According to r2SCAN+SOC, GeSiC in I-4m2 has an electronic DOS in a window of about ±0.4 eV centered on the Fermi energy of 0.108 states/eV per atom. At the r2SCAN+SOC level, Zr incorporated on the Ti sublattice (Zr$_{\mathrm{Ti}}$) in TiCoAl in I4mm (1 in every 9 substituted) shows a substitution energy of 0.36 eV. According to r2SCAN, the (110) surface of La$_5$AgIn$_4$ in P4/mmm (7.8 Å thick layer) has a surface energy per unit area of 0.82 J/m^2. According to HSE06, Ni$_9$GeSb$_2$ in P4/mmm has an E$_{form}$ of -0.18 eV atom⁻¹. At the LDA level, MnFeAu4Zn2 in P4/mmm (remark: doubtful) shows a magnetocrystalline anisotropy energy (MAE, easy axis positive) of -0.033 meV atom⁻¹ and a MCA energy density (+ easy axis, − easy plane) of -0.352 MJ/m³. According to HISS, a film with its surfaces parallel to the (100) planes of SrAu$_4$ZnIn (approximately 7 Å thick) has a work function Φ of 4.30 eV. At the HSE12s level, the (001) surface of MnGaGe in I4/mmm (11.5 Å thick layer) shows a magnetic moment of 1.36 Bohr magnetons per atom. At the r2SCAN+rVV10 level, a neutral Mn-on-Sc antisite in ScMnPt2 in P4/mmm (32-atom cell) shows an electronic DOS in a window of about ±0.4 eV centered on the Fermi energy of 0.308 states/eV per atom, a DOS spin polarization near E$_F$ of -56.64 %, a total magnetic moment per cell of 37.27 Bohr magnetons and a maximum local spin moment of 4.231 Bohr magnetons. According to LDA, the (001) surface of TiRuO$_4$ in P2$_1$/c (4.9 Å thick layer) has a work function Φ of 6.08 eV. Experiment gives Li2O2 (P63/mmc) a formation enthalpy of -151.7 kcal/mol (298 K). At the r2SCAN level, LiO in Pnma shows an E$_{form}$ of -1.51 eV atom⁻¹. At the PBEsol level, the (110) surface of Hf2MnRh in Fm-3m (6.7 Å film) shows a theoretical energy band gap of 0.00 eV. At the r2SCAN level, the (001) surface of ordered LiTe$_{0.5}$S$_{1.5}$ in P2$_1$/c (7.7 Å thick layer) shows an ionization energy of 5.79 eV.